{"compound": "P on Ir's site in amorphous Ir45Ta55", "system": "mean over sites", "method": "RPBE on r2SCAN geometries", "remark": "the same calculation in r2SCAN missed its lab check; a learned potential made the glass; only 1 site gave a value; sites were chosen for an easy hop of the host's atom", "activation energy of the vacancy hop relative to Ir's own (barrier difference less binding) [eV]": -1.35}